DFT results

formula & symmetry & case & theory & result \\
\hline
Ta4Ru5Zn & P4/mmm & - & r²SCAN & unit-cell parameter a 3.157 Å; lattice parameter c 15.32 Å \\
Ca2TiPd3Sb4 & C222 & - & GGA-PBEsol & unit-cell parameter a 6.214 Å; unit cell dimension b 6.248 Å; lattice parameter c 11.50 Å \\
Ca2MgPt4Ge3 & No. 21 & substitutional Cu impurity at the Pt site (Cu_Pt) (site 2 of 3), 1-in-12 replacement & r²SCAN & unit-cell parameter a 5.942 Å; unit cell dimension b 5.924 Å; lattice parameter c 10.68 Å; average bond length at the dopant site (4 nearest neighbors) 2.446 Å; relative variation of the volume per atom -0.470 % \\
Rb2LiAs & No. 63 & - & r²SCAN & unit-cell parameter a 10.61 Å; unit cell dimension b 8.233 Å; lattice parameter c 6.209 Å \\
VIrAl2 & Fm-3m & - & GGA-PBEsol & unit-cell parameter a 6.044 Å; ρ_calc 8.939 g/cm^3; average distance from each atom to its closest neighbor 2.617 Å; separation of the closest pair of atoms 2.617 Å \\
Zn4B6O13 & I-43m & Se substituting for O (4-fold site), 3.85% Se & HSE & unit-cell parameter a 7.581 Å; average bond length at the dopant site (4 nearest neighbors) 2.299 Å; relative variation of the volume per atom 4.650 % \\
CsNaPH & No. 156 & substitutional Mg impurity at the Na site (Mg_Na), 1-in-9 replacement & r²SCAN & unit-cell parameter a 5.041 Å; lattice parameter c 5.000 Å; average bond length at the dopant site (6 nearest neighbors) 2.996 Å; relative variation of the volume per atom -0.181 % \\
ScHfRuNi & No. 216 & substitutional Mn impurity at the Ru site (Mn_Ru), 1-in-8 replacement & r²SCAN & unit-cell parameter a 6.361 Å; average bond length at the dopant site (8 nearest neighbors) 2.722 Å; relative variation of the volume per atom -0.589 % \\
TiIr3 & No. 194 & - & r²SCAN & unit-cell parameter a 5.486 Å; lattice parameter c 4.398 Å; ρ_calc 18.10 g/cm^3; average distance from each atom to its closest neighbor 2.708 Å; separation of the closest pair of atoms 2.705 Å \\
Ca2Au3Zn4Al & C222 & Ag substituting for Zn (site 1 of 3), 1 in 12 & GGA-PBEsol & unit-cell parameter a 5.750 Å; unit cell dimension b 5.792 Å; lattice parameter c 11.56 Å; average bond length at the dopant site (8 nearest neighbors) 2.796 Å; relative variation of the volume per atom 0.662 % \\
BaBiO3 & No. 2 & substitutional P impurity at the Bi site (P_Bi) (site 2 of 2), 1-in-6 replacement & GGA-PBEsol & unit-cell parameter a 6.050 Å; unit cell dimension b 6.054 Å; lattice parameter c 6.180 Å; average bond length at the dopant site (6 nearest neighbors) 1.877 Å; relative variation of the volume per atom -2.959 % \\
rocksalt GaTe & No. 225 & substitutional B impurity at the Te site (B_Te), doped with 3.7% boron & GGA-PBEsol & unit-cell parameter a 5.762 Å; average bond length at the dopant site (6 nearest neighbors) 2.260 Å; relative variation of the volume per atom -1.874 % \\